r2SCAN+SOC predicts that a (110)-oriented surface of B19 WIr (10.5 Å film) has a surface energy σ of 3.50 J/m^2.